SrCaCuN in Cmcm by DFT-PBEsol -> formation energy per atom -0.45 eV per atom
ordered Mg0.25Cd0.625Zn0.125S in No. 8, neutral zinc antisite on the cadmium site (ZnCd) (site 1 of 5), 32-atom cell, from the pure elements by DFT-HSE06 (remark: doubtful: it includes the strain energy of another functional's geometry) -> ΔEf -0.31 eV
CaAg2S2 in P-3m1, (11-20) surface, 10.3 Å film by WC (remark: doubtful: it includes the strain energy of another functional's geometry) -> specific surface energy 0.66 J/m²
Ti10CuSb5 in No. 5, neutral interstitial oxygen (O_i), 32-atom cell, from the pure elements by DFT-PBEsol -> ΔEf -4.19 eV
InSbSe2 in No. 166, bromine-for-selenium substitution (BrSe), 1 in 14 by DFT-HSE06 (remark: doubtful: it includes the strain energy of another functional's geometry) -> substitution energy 0.13 eV
FePt2Ni6 in C2/m by r²SCAN+rVV10 -> net spin moment 0.91 μB per atom
NiAs-type AlP in P63/mmc, Mo substituting for Al, 1 in 24 by DFT-r2SCAN -> substitution energy 0.64 eV
Ag2TcBr6, Zn substituting for Ag in a sheet, 1 in 8 by DFT-r2SCAN -> unit-cell parameter a 6.871 angstrom, thickness between the outermost atoms 2.910 angstrom, average bond length at the dopant site (6 nearest neighbors) 2.646 angstrom, relative change in area per atom -1.380 %
Ir3PtNi4Si8 in No. 6, neutral vacancy on the iridium sublattice (VIr) (next to 4 Ir and 6 Si), 32-atom cell, from the pure elements by DFT-HSE06 (remark: doubtful: it includes the strain energy of another functional's geometry) -> ΔEf 2.32 eV
CsLiTeBr6 in P312 by SevenNet-l3i5+D3(BJ) (machine-learned potential) -> elastic modulus C44 5.26 GPa, largest normal-mode wavenumber at the simulation cell's Brillouin-zone center 242.4 cm^-1, Voigt-Reuss-Hill Poisson ratio ν_VRH 0.315, polycrystalline longitudinal sound velocity 2.181 km/s, vt (polycrystal) 1.134 km/s, Debye temperature derived from elastic moduli 112.1 K
PdNiCu2(11-20) surface in No. 166, 6.5 Å film by HSEsol (remark: doubtful: it includes the strain energy of another functional's geometry) -> specific surface energy 1.69 J/m²
Hf3Zn2(110) surface in No. 123, 6.8 Å film by r²SCAN+SOC -> density of states N(E) averaged over approximately EF ± 0.2 eV 0.878 states/eV per atom
Sr3Cu2O5 in No. 71 by vdW-DF-cx (remark: doubtful: it includes the strain energy of another functional's geometry) -> formation energy per atom -2.18 eV per atom
Bi2In2Sb2Te9 in No. 12 by SOGGA -> density of states N(E) averaged over approximately EF ± 0.4 eV 0.214 states/eV per atom
IrCo in Pnma by DFT-HSE06 -> calculated energy band gap 0.00 eV
Ga4NPAs2 in No. 115, neutral nitrogen antisite on the phosphorus site (NP), 32-atom cell by DFT-HSE06 -> calculated maximum bandgap in the neighbourhood of the Fermi energy 0.209 eV, calculated gap between the highest occupied and lowest unoccupied levels 0.209 eV
ZrPd2Sb in No. 194 by DFT-r2SCAN -> unit-cell parameter a 4.449 angstrom, lattice parameter c 8.725 angstrom
FrScSe2 in No. 194 by DFT-PBEsol (remark: without LO-TO splitting) -> highest Γ-point phonon frequency 279 cm^-1
wurtzite-kesterite Cu2ZnSiS4, indium-for-silicon substitution (InSi), 1 in 4 by DFT-r2SCAN -> unit-cell parameter a 6.167 angstrom, unit-cell parameter b 6.428 angstrom, lattice parameter c 9.666 angstrom, average bond length at the dopant site (4 nearest neighbors) 2.442 angstrom, atomic volume change ΔΩ/Ω0 2.743 %
YZn2Al2 in No. 139 by OFR2 -> density of states N(E) averaged over approximately EF ± 0.4 eV 0.277 states/eV per atom
Li2CaBr4 in C2/m, Cl substituting for Br (3-fold site), 1 in 20 by DFT (LDA) -> calculated maximum bandgap in the neighbourhood of the Fermi energy 4.601 eV, calculated gap between the highest occupied and lowest unoccupied levels 4.601 eV
LaTa2Ru3(110) surface in No. 123, 8.9 Å film by DFT-HSE06 -> density of states N(E) averaged over approximately EF ± 0.2 eV 0.710 states/eV per atom
V4Ru4Ni5(100) surface in No. 87, 13.8 Å film by mBEEF (remark: doubtful: it includes the strain energy of another functional's geometry) -> specific surface energy 2.98 J/m²
RhCo4(110) surface in No. 139, 7.2 Å film by DFT-PBEsol -> specific surface energy 2.75 J/m²